When atomic N adsorbed on fluorinated monoclinic HfO2(-111), with 18.3 F per nm² (surface coverage 0.76 /nm²) is calculated with ωB97M-V//r²SCAN+rVV10 (remark: not checked against measurements; the surface is metastable, as it has a lower form; a bond of the surface opens), the adsorption energy (negative if bound) is -0.44 eV and the adsorption energy (against half a free N2 molecule) is 4.57 eV.
When Ni_2 on single-layer WS2 (not reacted with the substrate) is calculated with rev-vdW-DF2 (remark: the same calculation in r2SCAN+rVV10 missed its lab check), the energy of the heaped or upright form less the flat-lying form is 1.68 eV.
When an interstitial C atom (C_i) in alpha-aluminium oxide (total magnetic moment 0 μB for q = +4 and 1 μB for q = +3, metastable configuration at q = +3) is calculated with DD-r²SCAN (remark: the same atoms are lower as another defect; an unsure charge correction; such values missed their lab check), the relaxation energy (charge +4, from the geometry of charge +3) is 2.12 eV, the Huang Rhys factor (charge +4, from the geometry of charge +3) is 43, the effective phonon energy (charge +4, along the +4/+3 configuration coordinate) is 44 meV, the effective phonon energy (charge +3, along the +4/+3 configuration coordinate) is 45 meV and the emission width at 0 K (hole capture at charge +3) is 0.80 eV.
When In on Ge's site in zinc-blende GeSi in F-43m is calculated with HSE06, the distance from the In atom to its nearest neighbour, Si (charge 0) is 2.49 Å, the displacement of the In atom from the lattice site (charge 0) is 0.03 Å, the distance from the In atom to its nearest neighbour, Si (charge -1) is 2.48 Å and the displacement of the In atom from the lattice site (charge -1) is 0.00 Å.